Calculated properties

Cl/Ge(001)-(2×1), reaction SiH4(g) + Cl* → H* + SiH3Cl(g) (exchange with a surface group; the two bonds swap partners) at a surface Ge atom, 2.56 nm² supercell / ωB97M-V//r2SCAN+rVV10 (remark: not checked against measurements) / E$_a$ from the adsorbed state: 1.28 eV / transition-state energy relative to the separated reactants: 1.11 eV / E$_a$,rev (from adsorbed products): 1.68 eV / overall kinetic barrier for reaction and desorption (largest cumulative climb between any state and a later one): 1.28 eV
α-cristobalite SiO2(101) with 4.9 single silanols per nm², reaction O-WF5* + GeH4 → O-WHF4* + GeH3F (ligand swap with a co-reactant; following O-H* + WF6 → O-WF5* + HF; the grafted W is bonded to one O of the surface), 1.63 nm² cell / ωB97M-V//r2SCAN+rVV10 (remark: not checked against measurements) / E$_a$ from the adsorbed state: 1.35 eV / transition-state energy relative to the separated reactants: 1.06 eV / E$_a$,rev (from adsorbed products): 0.71 eV / overall kinetic barrier for reaction and desorption (largest cumulative climb between any state and a later one): 1.45 eV
H-passivated Si(100)-2×1 with each dimer atom bonded to one H, reaction TiBr4 → TiBr3* + Br* (opening one of the surface's Si-Si bonds), surface cell area 1.18 nm² / optB88-vdW//r2SCAN+rVV10 (remark: r2SCAN+rVV10 missed its lab check on barriers) / activation barrier relative to the adsorbed state: 1.34 eV / transition-state energy relative to the separated reactants: 0.82 eV
bare (001) surface of monoclinic HfO$_2$, etch step SF4(g) → F (on 1 Hf) + F (on 2 Hf) + SF2 (on 1 O) (SF4 breaking its S-F bond), 1.06 nm² supercell / r2SCAN+rVV10 (remark: not checked against measurements; no saddle was found; the surface is metastable, as it has a lower form) / activation energy from the initial state: 0.00 eV